When AgFeOSe (P4/nmm) is calculated with DFT-r2SCAN, the nearest neighbours (Fe–O) is 2.02 Å, the nearest neighbours (Fe–Se) is 2.36 Å and the nearest neighbours (Ag–Se) is 2.72 Å.
When Al₄PdY (No. 63) is calculated with DFT-r2SCAN, the resistivity times mean free path along worst axis is 35.3 ×10⁻¹⁶ Ω m².
We ran r2SCAN+U on Ni₃(SeO₃)₃·H₂O (No. 2) and found that its electron effective mass is 23.00 electron masses.
When Rh₄NiW₃ (No. 139) is calculated with DFT-r2SCAN, the nearest neighbours (Ni–Rh) is 2.65 Å and the nearest neighbours (W–Rh) is 2.65 Å.
When Ni₆Zr₃Ge₅ (No. 59) is calculated with DFT-r2SCAN, the states at the Fermi level is 0.44 per eV per atom.
We ran r2SCAN+rVV10 on YBiPdSe3 (Cmcm) and found that its permittivity at 633 nm (ε1) is 14 and its permittivity at 633 nm (ε2) is 15.
We ran r2SCAN+rVV10 shifted to the HSE06 gap on InCuSrTe₃ (No. 11) and found that its refractive index at 589 nm (at 25° from a) is 3.38, its refractive index at 589 nm (along b) is 3.47 and its refractive index at 589 nm (at 39° from c) is 4.45.
When MoMnCo21B6 (F-43m) is calculated with DFT-r2SCAN, the mean Bader basin volume (Mo) is 13.1 Å³, the mean Bader basin volume (Mn) is 10.6 Å³, the mean Bader basin volume (Co) is 10.2 Å³ and the mean Bader basin volume (B) is 7.4 Å³.
When Zn₄Pd₂Ir (No. 139) is calculated with DFT-r2SCAN, the plasma frequency is 5.59 eV, the rms Fermi velocity is 8.47 ×10⁵ m/s, the resistivity times mean free path is 14.0 ×10⁻¹⁶ Ω m², the lowest plasma frequency is 4.79 eV, the highest plasma frequency is 6.92 eV and the resistivity times mean free path along best axis is 9.43 ×10⁻¹⁶ Ω m².
When Pt₅RhMg₂ (No. 55) is calculated with DFT-r2SCAN, the unscreened plasma energy of free electrons is 5.64 eV, the least unscreened plasma energy over polarisations is 5.48 eV, the lowest plasmon is 20.09 eV, the plasmonic quality −ε1/ε2 at 633 nm is 0.67, the sunlight absorbed by an opaque piece is 28 % and the daylight through a 10 nm film is 19 %.
We ran r2SCAN+U on TlNp2F8 (C2/m) and found that its magnetic moment is 0.0 μB per atom.
We ran DFT-r2SCAN on Cu₃NiY₄ (No. 6) and found that its elastic constant (C44) is 33.8 GPa, its elastic constant (C55) is 22.4 GPa, its elastic constant (C66) is 33.3 GPa, its elastic constant (C15) is -1.5 GPa, its elastic constant (C25) is 0.7 GPa and its elastic constant (C35) is -1.4 GPa.